Formula & Space group & System & Functional & Remark & Result \\
\hline
gas-phase ion-pair formation e⁻ + HCOOMe → CH3OCO⁺ + H⁻ + e⁻ & - & parent molecule: methyl formate & B2GP-PLYP-D3(BJ)//ωB97X-D3(BJ) & not checked against measurements & 0 K thermochemical limit for the reaction 10.92 eV \\
a-SiCN:H with 21 at.% H (modeled as Si46N32C26H28) & - & one CO molecule, at one cell's bottleneck, centred 1.66 Å from the nearest atom of the undisturbed glass, closest contact C to H 1.96 Å & transition-state theory on r²SCAN+rVV10 & not checked against measurements; the glass is a bond-switching model; for the intact gas, which may also react with the glass; the gas reacts beyond the saddle; uncertain by an order of magnitude or more; a real film may be far more permeable & log10 permeability coefficient (mol m⁻¹ s⁻¹ Pa⁻¹) for that cell at 25 °C, dilute gas -40.3; log10 permeability coefficient (mol m⁻¹ s⁻¹ Pa⁻¹) for that cell at 200 °C, dilute gas -31.3; log10 permeability coefficient (mol m⁻¹ s⁻¹ Pa⁻¹) for that cell at 400 °C, dilute gas -26.6 \\
bare Ru(0001) slab & - & surface Ru atom (bonded to H and 9 Ru; level with the adsorbate-free surface's top heavy atom; one of 2 alike) beside the adsorbed product of the step EtSH → SEt* + H* (EtSH dissociates at a bond to H), coverage 0.99 per nm² & r²SCAN on r²SCAN+rVV10 geometries & the product may have lower forms & ground-state partial charge on Ru from Bader analysis 0.01 e; Q_Bader of Ru (final state, incl. core-hole charge) -0.27 e \\
Al8Mo3 & C2/m & interstitial Mo, having pushed one Al off its site, cell with β = 101° & PBEsol + dilute-defect thermodynamics & not checked against measurements & effective energy of formation of the defect at low temperature, stoichiometric crystal 5.45 eV \\
one N atom replacing one O atom in amorphous In-Zn oxide (In:Zn atomic ratio 2:1) & - & at an O site originally bonded to In at 2.13 Å, In at 2.17 Å, In at 2.18 Å, In at 2.24 Å & HSE06 (relaxed in HSE06) & a learned potential made the glass; not checked against measurements, and a related check on crystals missed; one site in one model; the glass itself moved as HSE06 relaxed it & (0/+1) defect level below the bottom of the conduction band -0.09 eV; (−1/0) defect level below the bottom of the conduction band 0.45 eV; (−1/+1) defect level above the top of the valence band 1.76 eV; (0/+1) defect level above the top of the valence band 2.03 eV; (−1/0) defect level above the top of the valence band 1.49 eV \\
the gas-phase reaction IrCl → Ir + Cl & - & - & PBE0-D3(BJ) & not checked against measurements; spin-orbit coupling is treated only roughly & BDE_298 339.8 kJ mol⁻¹; ΔS_rxn at 298 K and 1 bar 102 J/(mol K) \\
OH* dissociation to H* and O* on the Cu(111) surface & - & - & RPBE//rev-vdW-DF2 & not checked against measurements & energy change of the surface reaction, each species adsorbed on its own 0.58 eV \\
TiO2 in the rutile structure & - & (110) film strained 50% of the way to the lattice of IrO2, space group Cmm2, the ideal rutile cell's axes a ≤ b & LDA & not checked against measurements; undoped rutile TiO2 comes out much too soft & mean polar displacement Δ_Ti along a 0.000 angstrom; polar displacement parallel to b averaged over titanium sites 0.000 angstrom; mean polar off-centring of titanium along the c axis 0.101 angstrom \\
amorphous InGaZnO4 generated with a cooling rate of 270 K/ps & - & Zn atom (bonded to 4 O; 3.18 Å from the defect) at interstitial H (charge -1; as a hydroxyl; nearest metals Ga at 2.3 Å, Ga at 2.3 Å, Zn at 2.4 Å, Zn at 2.5 Å and In at 3.2 Å) & HSE06 on r²SCAN geometries & such values missed their lab check; a learned potential made the glass; metals trap two of the electrons, and in HSE06 such forms are almost never as stable as charge +1; includes a lasting rearrangement of the glass & ⁶⁷Zn quadrupole coupling constant (C_Q) -21.7 MHz \\
monoclinic (P21/c) HfO2 with Ba on 6.25% of the cation sites and compensating vacancies on 3.12% of the O sites & - & stress-free, one quasi-random Hf30Ba2O62 cell & r2SCAN & not checked against measurements & average ion-clamped dielectric constant ε∞ 4.48 \\
adlayer of dmap on Ni/Si-terminated NiSi(111) & - & 1.16 nm² cell, dmap: 1-dimethylamino-2-propoxide & rev-vdW-DF2 & - & surface work function at 3.5 adsorbates/nm² 3.23 eV; mean Bader partial charge summed over each adsorbate, at 3.5 adsorbates per square nanometer -0.83 e; surface work function at 4.3 adsorbates/nm² 3.01 eV; mean Bader partial charge summed over each adsorbate, at 4.3 adsorbates per square nanometer -0.82 e \\
amorphous Ga-Zn oxide (Ga:Zn = 2:1) & - & O atom (bonded to 2 Ga and 2 Zn at 1.89 to 2.15 Å), defect-free, quenched sample 2 & LAK on r²SCAN geometries & such values missed their lab check; a learned potential made the glass & ¹⁷O quadrupole coupling constant (C_Q) -2.96 MHz \\
W & Im-3m & O atoms randomly occupying interstitial sites, 12.0 per 100 lattice sites, atoms at rest, averaged over directions & r²SCAN + Kubo-Greenwood on PBEsol geometries & not checked against measurements; spin-orbit coupling, which is left out, would probably raise it; not fully relaxed & residual (zero-temperature) resistivity 96.5 μΩ·cm; residual resistivity per unit defect concentration 8.0 μΩ cm per % of sites \\
gaseous RuOI2⁻ & - & anion of: diiodooxoruthenium & ωB97M-V//ωB97X-D3(BJ) & - & multiplicity of the most stable spin state 2 \\
process Br2 + S(GeH3)(GeH2OH) → SBr(GeH3) + GeH2Br(OH) in the aqueous phase & - & undissociated molecules at 1 mol/L in pure water, no explicit solvent & DLPNO-CCSD(T)/CBS//B3LYP-D4 plus ωB97M-V/SMD solvation & checked against only a few measurements & G(products) − G(reactants) at 25 °C -70.8 kJ mol⁻¹ \\
hydroxylated rutile SnO2(110), with 4.7 terminal OH and 4.7 bridging OH per nm², after replacing 4.7 OH per nm² by F & - & reaction OH(surface) + HF(g) → F(surface) + H2O(g), 1.29 nm² cell & r²SCAN+rVV10 & not checked against measurements; sensitive to the slab's thickness & integral reaction energy at this coverage, averaged from zero coverage -0.23 eV; mean reaction energy between 2.3 nm⁻² and this coverage -0.23 eV \\
hydrolysis of the Ge–H bond of Ge(OH)3-H in water & - & 3 further explicit waters, in pure water, an alternative to the lowest path found, direct path with no adduct & LC-ωPBE-D3(BJ)/SMD//B3LYP-D4 & this method missed its lab check; ωB97M-V's barriers for Ge and SiGe are far above those from measured etch rates & Δ‡G at 25 °C (greatest increase from the reactants or any preceding local minimum) 148.9 kJ mol⁻¹ \\
the gas-phase reaction BiH2(NEtMe) → BiH2(NHMe) + C2H4 & - & - & CCSD(T)//PBE0-D3(BJ) & not checked against measurements & enthalpy of reaction at 298 K 78.1 kJ mol⁻¹ \\
the reaction CCCHCC* → CHCC* + C2* on Al/Ni-terminated NiAl(110) & - & - & RPBE//rev-vdW-DF2 & - & activation energy from the adsorbed reactant 1.73 eV \\
CuAu-ordered AlAs2Ga & P-4m2 & substitutional hafnium on the gallium site (HfGa), an ordered alloy & DD-RSH-CAM & - & shortest Hf–As separation, defect charge +1 2.59 angstrom; displacement of Hf from the lattice site in charge state +1 0.03 angstrom; shortest Hf–As separation, defect charge 0 2.57 angstrom; displacement of Hf from the lattice site in charge state 0 0.07 angstrom \\
β-ZrF4 (100) surface & - & reaction ZrH2* + F* + SiH4(g) → ZrH3* + SiH3F(g) at a top Zr atom (originally bonded to 6 F), 1.54 nm² cell & HSE06-D3(BJ)//r²SCAN+rVV10 & not checked against measurements & ΔE of ligand uptake 0.98 eV \\
isolated neutral N–Ca atom pair & - & lowest electronic state found, the interaction energy over the bare nuclei's repulsion & scalar-relativistic r²SCAN & not checked against measurements & screening function of the repulsive pair potential at 0.35 Å 0.160; screening function of the repulsive pair potential at 0.4 Å 0.132; screening function of the repulsive pair potential at 0.45 Å 0.112; screening function of the repulsive pair potential at 0.6 Å 0.0654; screening function of the repulsive pair potential at 0.7 Å 0.0427; screening function of the repulsive pair potential at 0.8 Å 0.0273 \\
the second intermediate in the aqueous cleavage of the Si-O bond of SiF3-OAs(OH)2 (a cluster model of arsenic-doped oxide) by H3PO4 & - & 3 further explicit waters, etchant at 1 mol/L, associative path; at this point: adduct & ωB97M-V/SMD//B3LYP-D4 & - & WBI(Si–O_leaving) 0.57; IAO net charge q(Si) of the central atom 1.94 e; IAO partial charge of the leaving oxygen atom -0.96 e \\
the gas-phase dissociative electron attachment e⁻ + TiCl3(StBu) → TiCl2(StBu) + Cl⁻ & - & - & r²SCAN-D4//ωB97X-D3(BJ) & not checked against measurements & 0 K thermochemical limit for the reaction 0.71 eV \\
wurtzite AlN doped with 8.33% La on the cation sites & - & (0001) film at 0% biaxial strain, one quasi-random Al44La4N48 cell & r²SCAN+rVV10 & - & average Born effective charge of Al perpendicular to the c axis 2.57 e; mean Z*zz of Al (z ∥ c) 2.72 e; average Born effective charge of La perpendicular to the c axis 3.83 e; mean Z*zz of La (z ∥ c) 3.86 e; average Born effective charge of N perpendicular to the c axis -2.68 e; mean Z*zz of N (z ∥ c) -2.81 e \\
HfO2 in the polar orthorhombic Pca2_1 structure with Y replacing 12.5% and Ti replacing 6.25% of the cations, charge-balanced by vacancies on 3.12% of the O sites & - & stress-free, one quasi-random Hf26Y4Ti2O62 cell & r²SCAN+rVV10 & the polar phase is strongly distorted & effective coordination number around Y 6.8; average bond length of Y 2.280 angstrom; effective coordination number around Hf 6.6; average bond length of Hf 2.128 angstrom; effective coordination number around Ti 5.4; average bond length of Ti 1.958 angstrom \\
one Y atom on free-standing monolayer 1T-TiS2 with two S vacancies, one in each face and as close as they can be & - & at the transition state for passing through & r²SCAN+rVV10 & - & energy penalty for distorting the sheet 3.11 eV \\
transition state of the gas-phase ligand exchange Ti(N(CH3)2)4 + BH3 → TiH(N(CH3)2)3 + BH2N(CH3)2 & - & singlet path, step 2 of 2 & ωB97X-D3(BJ) & - & imaginary frequency magnitude 127 cm⁻¹; length of the additional Ti-B bond between the two reactants 3.18 angstrom; Mayer bond order (MBO) of the additional Ti–B bond linking the reactants 0.17; Hirshfeld fragment charge (first reactant) 0.24 e \\
gaseous BO2⁺ & - & cation of: boron dioxide & ωB97M-V//ωB97X-D3(BJ) & - & multiplicity of the most stable spin state 3 \\
beta-Ga2O3 & - & substitutional tellurium on the oxygen site (TeO), on the O site with 3 Ga neighbours at a mean 1.91 Å, net spin 0 μB at charge +2 and 1 μB at charge +1 & r2SCAN & one charge is never the lowest (negative U) & configuration-coordinate difference ΔQ between the q = +2 and q = +1 equilibrium geometries 4.56 amu^½ Å; maximum atomic displacement between charge states +2 and +1 0.58 angstrom \\
bare Cu2O(111) & - & reaction Cu* + TiF4(g) → [1 Ti in Cu's place, with 3 F adsorbed]* + CuF(g) at a top Cu atom (originally bonded to 1 O), 1.24 nm² cell & r²SCAN+rVV10 & not checked against measurements; a state may be metastable; its electronic state is in doubt; the new atom lies far from the old one's site & reaction energy for the conversion step 1.93 eV \\
Ge(110) with one H bonded to every outermost Ge atom & - & etch step (*Ge)GeF3 + HF(g) + NH3(g) → *GeH + GeF4(g) + NH3(g) (HF breaking the last Ge-Ge back bond, with NH3 as the proton's relay; once the site has reacted with 2 HF), 1.36 nm² cell & RPBE//r²SCAN+rVV10 & r2SCAN+rVV10 missed its lab check on barriers; a higher saddle may lie on the way; a lower path may exist; the saddle covers only a later part of the step; the saddle covers only part of the step & reverse barrier from the adsorbed products 0.53 eV \\